Computed values

Crystal & Symmetry & Case & Theory & Remark & Surface energy [J m⁻²] \\
\hline
chalcopyrite BeSnP$_{2}$ & - & (116) surface & DFT-r2SCAN & - & 1.1 \\
W$_{3}$B$_{2}$C$_{2}$ & P6$_{3}$/mmc & (10-12) surface & DFT-r2SCAN & - & 3.9 \\
Ba$_{3}$SbN & P6$_{3}$/mmc & (11-20) surface & DFT-r2SCAN & - & 0.5 \\
MoReSi$_{2}$ & P2$_{1}$ & (001) surface & DFT-r2SCAN & - & 2.5 \\
Sc$_{2}$TiNb$_{2}$In & P4/mmm & (001) surface & DFT-PBEsol & - & 1.2 \\
PbP & Pmma & (001) surface & DFT-r2SCAN & - & 0.2 \\
Ru$_{2}$HfSi & Fm-3m & (331) surface & DFT-r2SCAN & - & 2.7 \\
Re$_{6}$IrB$_{3}$ & P6$_{3}$mc & (11-22) surface & DFT-r2SCAN & - & 3.4 \\
HfIrSn & P-62c & (11-23) surface & DFT-r2SCAN & - & 1.6 \\
CsTaI$_{6}$ & C2/c & (20-1) surface & r²SCAN+rVV10 & - & 0.2 \\
TaSi$_{2}$P$_{4}$ & P-3m1 & (0001) surface & r²SCAN+D4 & - & 0.1 \\
alpha-PbO2-type zinc fluoride & - & (120) surface & DFT-r2SCAN & - & 0.7 \\
BaRh$_{2}$Ge$_{2}$ & I4/mmm & (105) surface & DFT-PBEsol & - & 1.1 \\
RbZn$_{2}$Sb$_{2}$ & P-3m1 & (11-21) surface & DFT-r2SCAN & - & 0.2 \\
Be2GeO4 & Pnma & (011) surface & DFT-r2SCAN & - & 0.8 \\
ZrW$_{2}$N$_{4}$ & Pnnm & (010) surface & DFT-r2SCAN & - & 2.1 \\
CsLa$_{2}$Ag$_{3}$Te$_{5}$ & Cmcm & (130) surface & r²SCAN+rVV10 & - & 0.4 \\
Cd$_{2}$SeS & R3m & (01-18) surface & DFT-r2SCAN & - & 0.4 \\
ZrTi$_{3}$ & Pmmn & (201) surface & DFT-r2SCAN & - & 2.1 \\
BeAlAsTe & P6$_{3}$mc & (10-16) surface & DFT-r2SCAN & may be polar & 0.8 \\
BeCl2 & Pa-3 & (110) surface & DFT-r2SCAN & - & 0.2 \\
Ba$_{2}$HgTaO$_{6}$ & Fm-3m & (331) surface & DFT-r2SCAN & - & 0.8 \\
K$_{3}$AgAl$_{4}$O$_{8}$ & P2$_{1}$/c & (102) surface & r²SCAN+rVV10 & - & 1.3 \\
NiHf$_{3}$Se$_{6}$ & P6$_{3}$cm & (0001) surface, spin polarization neglected & r²SCAN+rVV10 & may be polar & 0.3 \\